Computed values

Ba5Hf4O13 (space group I4/mmm) was studied in r2SCAN+rVV10 with PBEsol's Born charges and ε∞, where its static dielectric constant ε_0 (at 0 K) equals 30.